{"compound": "LuCuOS", "space_group": "Cmme", "method": "WC", "electron effective mass [mₑ]": 0.60}
{"compound": "Fe5Ni", "space_group": "P4/mmm", "method": "PBEsol", "remark": "not the ground state; without LO-TO splitting", "top zone-centre optical mode [1/cm]": 336}
{"compound": "B4P3Sb", "space_group": "Amm2", "method": "GFN1-xTB (tight binding)", "volume per atom [Å^3/atom]": 13.1}
{"compound": "CoRhAg2Te8 (cobalt rhodium silver telluride)", "space_group": "C2/m", "method": "SevenNet-0 (machine-learned potential)", "Γ-point frequency of the computational cell's topmost phonon branch [1/cm]": 187.3, "alloy formation enthalpy from the P2/m parent compounds RhAgTe4 and CoAgTe4 [meV per atom]": -1.709}
{"compound": "MgS", "space_group": "F-43m", "method": "GW (G0W0@PBE)", "calculated direct band gap [eV]": 5.141}
{"compound": "CsGaS2", "space_group": "C2", "system": "on the lattice of CsGaSe2", "method": "DD-PBE0", "calculated bandgap energy [eV]": 5.14}
{"compound": "Y-Zn-Al compound YZn2Al2", "space_group": "I4/mmm", "method": "PBEsol", "c33 [GPa]": 142.9, "c44 [GPa]": 65.87, "orientationally averaged unscreened plasma frequency [eV]": 4.676, "in-plane Drude plasma frequency [eV]": 5.165, "Drude plasma energy ħω_p along the c axis [eV]": 3.498, "orientationally averaged ρλ figure of merit [10⁻¹⁶ Ω m²]": 18.08}
{"compound": "Y-Rh-Al compound Y2Rh3Al", "space_group": "R-3m", "method": "LAK", "mean density of states in a window of roughly ±0.2 eV centred on E_F [states/eV per atom]": 0.425}
{"compound": "HfPb2GeO8", "space_group": "Imm2", "method": "r2SCAN", "remark": "without LO-TO splitting", "top zone-centre optical mode [1/cm]": 750}
{"compound": "cubic antiperovskite Mg3NAs", "method": "vdW-DF", "calculated direct band gap [eV]": 1.210}
{"compound": "Ba-Mn-Sn compound BaMnSn", "space_group": "P4/nmm", "method": "TASK", "largest on-site spin moment [Bohr magnetons]": 4.409}
{"compound": "ZrTi2NbN4 (zirconium titanium niobium nitride)", "space_group": "R3m", "method": "LDA", "remark": "doubtful: it includes the strain energy of another functional's geometry", "ΔE_f [eV/atom]": -2.19}
{"compound": "ordered Ga0.5Al0.5Sb", "space_group": "C2/m", "method": "HSE06", "calculated direct band gap [eV]": 1.017}
{"compound": "La-Pr-Pt compound LaPrPt10", "space_group": "Immm", "method": "r2SCAN", "net magnetic moment μ [μB/atom]": 0.17}
{"compound": "GaAl2Sb3 (gallium aluminum antimonide)", "space_group": "Immm", "method": "r2SCAN", "ΔE_f [eV/atom]": 0.07}
{"compound": "Al7P5As2", "space_group": "R3m", "method": "PBEsol", "electron effective mass [mₑ]": 0.32}
{"compound": "VIr2Zn", "space_group": "P4/mmm", "method": "HSE03", "calculated bandgap energy [eV]": 0.00}
{"compound": "Nb-V-Al compound Nb3V3Al2", "space_group": "I4mm", "method": "HSE06", "ΔE_f [eV/atom]": -0.19}
{"compound": "Ca6HfSe2S6", "space_group": "Fm-3m", "method": "HSE06", "calculated bandgap energy [eV]": 3.25}
{"compound": "V-Pd-Cu compound V3PdCu", "space_group": "Fmm2", "method": "PBEsol", "remark": "doubtful: it relaxed to a cell whose proportions differ from the given one's by over 8%", "mean density of states in a window of roughly ±0.4 eV centred on E_F [states/eV per atom]": 0.909}
{"compound": "Ba2V3O9 (barium vanadium oxide)", "space_group": "P2_1", "system": "+0.75% [001] uniaxial strain", "method": "PBEsol", "net magnetic moment μ [μB/atom]": 0.07}
{"compound": "Mg-Y-Cu compound MgYCu4", "space_group": "F-43m", "system": "fixed MgYCo4 cell", "method": "HSE12s", "mean density of states in a window of roughly ±0.2 eV centred on E_F [states/eV per atom]": 0.365}
{"compound": "Na4OBrI", "space_group": "I4mm", "method": "r2SCAN", "calculated direct band gap [eV]": 2.845}
{"compound": "SnBrI", "space_group": "C2/m", "method": "r2SCAN+rVV10", "volume per atom [Å^3/atom]": 37.4}
{"compound": "ScLi2Sb (scandium lithium antimonide)", "space_group": "P4/mmm", "system": "fixed ScAg2Sb cell", "method": "PBEsol", "mean density of states in a window of roughly ±0.2 eV centred on E_F [states/eV per atom]": 0.345, "⟨v_F⟩ [10⁵ m/s]": 3.974, "orientationally averaged unscreened plasma frequency [eV]": 2.947, "in-plane Drude plasma frequency [eV]": 3.354, "Drude plasma energy ħω_p along the c axis [eV]": 1.884, "orientationally averaged ρλ figure of merit [10⁻¹⁶ Ω m²]": 25.84}
{"compound": "SrSiAs2", "space_group": "I-42d", "method": "TM", "calculated bandgap energy [eV]": 0.74}
{"compound": "Ca3PIBr2", "space_group": "P4/mmm", "method": "r2SCAN", "calculated bandgap energy [eV]": 1.77}
{"compound": "IrSCl", "space_group": "P3m1", "method": "HSE06+D3", "calculated bandgap energy [eV]": 2.77}
{"compound": "AgAlSeS", "space_group": "I2_12_12_1", "method": "PET-OMAD-S (machine-learned potential)", "Γ-point frequency of the computational cell's topmost phonon branch [1/cm]": 417.1, "alloy formation enthalpy from the I-42d parent compounds AgAlSe2 and AgAlS2 [meV per atom]": 4.134}
{"compound": "Fe2Co3Ge (iron cobalt germanide)", "space_group": "P-3m1", "system": "-1% [0001] uniaxial strain", "method": "r2SCAN", "remark": "without LO-TO splitting", "top zone-centre optical mode [1/cm]": 281}
{"compound": "MgScNO", "space_group": "P4/mmm", "system": "P = 5 GPa", "method": "r2SCAN", "volume change [%]": -2.479}
{"compound": "ordered Ba0.5Ca1.5SnBi", "space_group": "Fmmm", "method": "PET-OMat-S (machine-learned potential)", "Γ-point frequency of the computational cell's topmost phonon branch [1/cm]": 161.8}